DFT results

| formula | space group | theory | volume-normalised absorption cross-section of a small spherical particle in water over 400–700 nm [μm²/μm³] | volume-normalised absorption cross-section of a small spherical particle in water over 700–1350 nm [μm²/μm³] |
|---|---|---|---|---|
| Ba-Ga-Sn compound Ba$_{3}$Ga$_{2}$Sn$_{7}$ | P2/m | r²SCAN | 15 | 4.5 |